rhombohedral Ag₃PdF₈ (R-3m, no. 166)
functional: r²SCAN
formation energy: -1.41 eV/atom

orthorhombic MgNiGe (Pnma, no. 62)
functional: r²SCAN
formation energy: -0.36 eV/atom

tetragonal MoNi₉Al₂ (P4/mmm, no. 123)
functional: r²SCAN
formation energy: -0.30 eV/atom

orthorhombic Rb₂AgBrF₈ (Immm, no. 71)
functional: r²SCAN
formation energy: -1.83 eV/atom

tetragonal Cs₂CuICl₆ (I4/mmm, no. 139)
functional: r2SCAN+rVV10
formation energy: -1.31 eV/atom

monoclinic LaY₂Ni₄Ga₂ (C2/m, no. 12)
functional: r²SCAN
formation energy: -0.54 eV/atom

tetragonal Mn₂Ni₄Zn₂C (I4/mmm, no. 139)
functional: r²SCAN
formation energy: -0.17 eV/atom

monazite-type plutonium(III) orthophosphate
functional: r2SCAN+U
formation energy: -3.21 eV/atom

trigonal TlBiF₆ (P-31c, no. 163)
functional: r²SCAN
formation energy: -2.24 eV/atom

C4H10N4O2 (P-1)
functional: r2SCAN+rVV10
formation energy: -0.44 eV/atom

orthorhombic K₃CuH₄ (Pmmn, no. 59)
functional: r²SCAN
formation energy: -0.23 eV/atom

Ca2Pd3AuIn2 (P3m1)
functional: r²SCAN
formation energy: -0.71 eV/atom

orthorhombic Ca₅Pd₂Au₂ (Cmce, no. 64)
functional: r²SCAN
formation energy: -0.70 eV/atom

tetragonal Ta₂Ni₉Au (P4/mmm, no. 123)
functional: r²SCAN
formation energy: -0.20 eV/atom

rhombohedral Sc₄Cu₂AgZn (R-3m, no. 166)
functional: r²SCAN
formation energy: -0.29 eV/atom

triclinic Zr₆CuO (P-1, no. 2)
functional: r²SCAN
formation energy: -0.72 eV/atom